DFT results

SrAgVTe3 (space group P2_1/m) by DFT (r2SCAN) => density of states within about 0.4 eV of the Fermi energy 0.502 states/eV per atom, spin polarization near EF 76.12 %, maximum local spin moment 2.419 μB
LaGa3 (space group C2/m), Zn at the Ga position (Zn_Ga) (site 3 of 3), 1 in every 24 substituted by DFT (r2SCAN) => density of states within about 0.4 eV of the Fermi energy 0.241 states/eV per atom
Ba10Bi4O3 (space group I4/mmm) by optB88-vdW => density of states within about 0.4 eV of the Fermi energy 0.461 states/eV per atom
ordered Ag3Si0.5Ge0.5Te4 (space group Pm) by hybrid DFT (HSE06) => density of states within about 0.4 eV of the Fermi energy 0.400 states/eV per atom
TiNb2WAl12 (space group Cmm2), neutral antisite Ti on the Al sublattice (Ti_Al) (next to 8 Al, 2 Ti and 2 W), 48-atom simulation cell by r2SCAN-L => density of states within about 0.4 eV of the Fermi energy 0.269 states/eV per atom
Hf9In2Al (space group P4/mmm), neutral Al-on-In antisite, 24-atom cell by OFR2 => density of states within about 0.4 eV of the Fermi energy 0.855 states/eV per atom
Ti3AlC (space group Pm-3m), O at the C position (O_C), 1 in every 8 substituted by DFT (PBEsol) => density of states within about 0.4 eV of the Fermi energy 0.755 states/eV per atom
TiTaAl4 (space group I-4m2), neutral Ta-site vacancy (V_Ta), 24-atom simulation cell by DFT (r2SCAN) => density of states within about 0.4 eV of the Fermi energy 0.402 states/eV per atom
WC-type niobium nitride, Re at the Nb position (Re_Nb), 1 in every 18 substituted by hybrid DFT (HSE06) => density of states within about 0.4 eV of the Fermi energy 0.085 states/eV per atom
Ag2Sn (space group P-62m) by r2SCAN+rVV10 => density of states within about 0.4 eV of the Fermi energy 0.291 states/eV per atom
Ca3Ag2Al7 (space group R-3m), neutral Ca-site vacancy (V_Ca) (16-fold site), 48-atom simulation cell by r2SCAN+D3(BJ)-ATM+SOC => density of states within about 0.4 eV of the Fermi energy 0.374 states/eV per atom
Y8Ge5Te (space group I-4), Si at the Ge position (Si_Ge) (site 1 of 2), 1 in every 10 substituted by r2SCAN+rVV10 => density of states within about 0.4 eV of the Fermi energy 0.654 states/eV per atom
Ru2RhCo5 (space group P3m1) by hybrid DFT (HSE06) => density of states within about 0.4 eV of the Fermi energy 0.422 states/eV per atom, spin polarization near EF -25.78 %, maximum local spin moment 2.300 μB
YPt2Al3 (space group P-3m1), neutral Pt-site vacancy (V_Pt), 54-atom simulation cell by r2SCAN+D3(BJ) (remark: doubtful) => density of states within about 0.4 eV of the Fermi energy 0.360 states/eV per atom
Ta2CoSi2 (space group Immm) by DFT (r2SCAN) => density of states within about 0.4 eV of the Fermi energy 0.541 states/eV per atom, G_VRH 146.8 GPa, modulus of elasticity (Hill average) 366.1 GPa, Poisson's ratio (Hill) 0.247, isotropic aggregate VP 6.171 km s⁻¹, polycrystalline shear wave velocity 3.579 km s⁻¹
Ba2MgPd4In3 (space group C222) by r2SCAN+SOC => density of states within about 0.4 eV of the Fermi energy 0.507 states/eV per atom
ordered Hf0.25Zr0.75Bi (space group Pmmn), Sn at the Bi position (Sn_Bi) (site 1 of 3), 1 in every 16 substituted by r2SCAN+rVV10 => density of states within about 0.4 eV of the Fermi energy 0.546 states/eV per atom
Rh2AsBi (space group P2_1/c), neutral Bi-site vacancy (V_Bi), 32-atom simulation cell by hybrid DFT (HSE06) => density of states within about 0.4 eV of the Fermi energy 0.393 states/eV per atom
Sc9Ni3PtAu5 (space group Cm), small pair separation by hybrid DFT (HSE06) (remark: doubtful: the cells may differ in a second way, such as a distortion that only some of them made, so their differences needn't come from the stated change) => density of states within about 0.4 eV of the Fermi energy 0.513 states/eV per atom
Sr2Zn3SnGe4 (space group P-4m2) by r2SCAN+rVV10+SOC => density of states within about 0.4 eV of the Fermi energy 0.190 states/eV per atom
Ti4CuSi4 (space group C2/m), neutral Si-site vacancy (V_Si) (9-fold site), 27-atom simulation cell by DFT (r2SCAN) => density of states within about 0.4 eV of the Fermi energy 0.603 states/eV per atom
TiMoNi2Al4 (space group Pmm2) by OFR2 => density of states within about 0.4 eV of the Fermi energy 0.654 states/eV per atom
PdAgF4 (space group P2_1/c), neutral antisite Pd on the Ag sublattice (Pd_Ag), 24-atom simulation cell by DFT (r2SCAN) => density of states within about 0.4 eV of the Fermi energy 0.375 states/eV per atom
W3RhB3 (space group Cmcm) by r2SCAN+SOC => density of states within about 0.4 eV of the Fermi energy 0.380 states/eV per atom
Pt3Pd5 (space group R-3m), neutral antisite Pt on the Pd sublattice (Pt_Pd) (site 1 of 3), 32-atom simulation cell by DFT (PBEsol) => density of states within about 0.4 eV of the Fermi energy 1.619 states/eV per atom
Y6In2CO (space group Fm-3m), neutral antisite In on the Y sublattice (In_Y), 30-atom simulation cell by hybrid DFT (HSE06) => density of states within about 0.4 eV of the Fermi energy 0.357 states/eV per atom
Sc6Rh5Ge (space group Immm), neutral Rh vacancy (site 3 of 3), 24-atom cell by HSEsol => density of states within about 0.4 eV of the Fermi energy 0.396 states/eV per atom
uranium oxysulfide (space group P4/nmm), Br at the S position (Br_S), 1 in every 8 substituted by optPBE-vdW (remark: doubtful) => density of states within about 0.4 eV of the Fermi energy 1.643 states/eV per atom, spin polarization near EF 92.73 %
NbMo2Se4Te2, 2D slab by N12 (remark: doubtful: the cell's symmetry or starting geometry may have kept it from a lower structure) => density of states within about 0.4 eV of the Fermi energy 0.489 states/eV per atom
NiAuAgIn2 (space group P3m1), neutral antisite Ag on the Au sublattice (Ag_Au), 30-atom simulation cell by vdW-DF2 => density of states within about 0.4 eV of the Fermi energy 0.474 states/eV per atom
Pb2CdSnTe4 (space group P4mm) by DFT (PBEsol) => density of states within about 0.4 eV of the Fermi energy 0.187 states/eV per atom
HfTi2TaS2Te5Se (space group Pm) by HSE06+D3(BJ) => density of states within about 0.4 eV of the Fermi energy 0.355 states/eV per atom